With PBEsol ΔSCF on r2SCAN geometries, we obtain for a pair made of Si on the Hf site and Ta on the Hf site in HfZrO4 (space group Pc) (polar orthorhombic phase, Hf and Zr in alternate (001) planes, charge +1, atom: Ta with 7 O at 1.91 to 2.29 Å, part of the defect) (remark: such values missed their lab check, which had only other elements; the frozen core may make Ta's shifts 10 to 20% too large) a Ta 4f XPS chemical shift vs. Ta on the Hf site (q = +1) of -0.29 eV.
Calculations on Ni2Al3 (space group P-3m1) (D513 structure, in tension along [0001], other stresses relaxed) with RPBE yield a σ_true at 1% tensile strain of 2.39 GPa, a σ_true at 2.5% tensile strain of 5.65 GPa, a σ_true at 5% tensile strain of 10.0 GPa, a σ_true at 7.5% tensile strain of 13.3 GPa, a σ_true at 10% tensile strain of 15.8 GPa and a σ_true at 12.5% tensile strain of 17.7 GPa.
Calculations on silver atoms randomly occupying copper lattice sites in Cu (space group Fm-3m) (12.0 defects per 100 lattice sites) with PBEsol yield a Fermi-level DOS per atom of 0.30 states/(eV atom).
Calculations on an antiparallel MgCl2/PtSe2 heterobilayer (MgCl2 on top) sliding from AbC AcB to AbC BaC stacking (bottom-up stacking notation, uppercase anions, strained into a commensurate 1×1 cell) with LDA (remark: not checked against measurements) yield a maximum lateral shear stress between the layers, starting from AbC BaC stacking of 251 MPa.
Calculations on the dissociation of adsorbed CH3CH(CH3)OH into adsorbed CH3CH(CH2)OH and H on CH2CHCH2-precovered Rh(111) (3.0 CH2CHCH2 per nm²) (periodic surface cell of 1.01 square nanometres) with optB88-vdW//rev-vdW-DF2 (remark: the same calculation in rev-vdW-DF2 missed its lab check on clean surfaces' barriers; it binds differently on the clean surface) yield a transition-state energy relative to that on the clean surface, both referenced to the gas phase of 0.30 eV.
With r2SCAN on HSE06 geometries, we obtain for a pair made of N on the O site and Cu in an interstitial position in α-Al2O3 (space group R-3c) (charge +2, spin 1, about C1 symmetry, nucleus: Cu with 5 O at 1.93 to 2.01 Å, 1 N at 1.94 Å and 2 Al at 2.26 to 2.28 Å, part of the defect and with the most spin) (remark: transition-metal guests' couplings missed their lab check; the orbital term is left out, and may be large) a ⁶³Cu anisotropic hyperfine constant b (A∥ = a + 2b) of -31.0 MHz.
Calculations on the etch step *TiCl + HCl(g) → *TiCl-Cl + H (on 1 O) (HCl splitting its H-Cl bond; once the site has reacted with 1 HCl) on bare tetragonal SrTiO3(001), TiO2-ended (1.21 nm² cell) with r2SCAN+rVV10 (remark: not checked against measurements; other bonds change too; the product isn't quite the equation's) yield a reaction energy relative to the separated reactants of -1.68 eV.
Calculations on Ag on the Nb site in NbSi2 (space group P6222) with optB86b-vdW on r2SCAN geometries (remark: not checked against measurements) yield a solution energy of Ag relative to bulk Ag and bulk Nb of 3.65 eV.
With r2SCAN+rVV10, we obtain for the reaction Me* + H* → CH4 (ligand's removal by adsorbed hydrogen; following CH4 → Me* + H*) on bare Pt(111) (1.07 nm² cell) (remark: its electronic state is in doubt) a Bader charge of the reacting C atom at the transition state of -0.14 e and a Bader charge of the reacting H atom at the transition state of 0.11 e.
With HISS, we obtain for interstitial H near Si3N4 on polar GaN faces (GaN(0001) Ga-face/amorphous Si3N4, interface 1, 2.7 Å into the Si3N4, bonds to 1 N (q = +2), to 1 Si (q = -1), EF at EV of GaN, chemical potential from H2 molecules) (remark: one site in one model; the H stays a proton, with its electrons on the stack's own atoms; not checked against measurements) a formation energy for a defect charge of 0 of 0.54 eV.
With HSE06, we obtain for Cr on Al's site in YAG (Y3Al5O12) (space group Ia-3d) (on the 16a site with 6 O neighbours at a mean 1.92 Å, with the pure elements as reservoirs) (remark: a hybrid suits this metal reservoir poorly; not checked against measurements) a formation energy for EF in the middle of the band gap of 1.90 eV, a stable charge state q at midgap EF of 0.00 e, an E_f(q = +2, EF = E_VBM) of 0.10 eV, an E_f(q = +1, EF = E_VBM) of 0.29 eV, an E_f(q = 0, EF = E_VBM) of 1.90 eV and an E_f(q = -1, EF = E_VBM) of 7.66 eV.
With RPBE ΔSCF on r2SCAN+rVV10 geometries, we obtain for a C atom (in C5H5Co; bonded to H, 2 C and Co; one of 5 alike) of the adsorbed product of the step Co(C5H5)(CO)* → Co(C5H5)* + CO* (earlier: CoCp(CO)2 dissociates at its bond to CO) on bare W(110) slab (coverage 0.88 × 10¹⁴ cm⁻²) (remark: its lab check passed, but had no case like this; the product may have lower forms) an EB(C 1s) (EF = 0, calibrated to one experimental line) of 284.22 eV.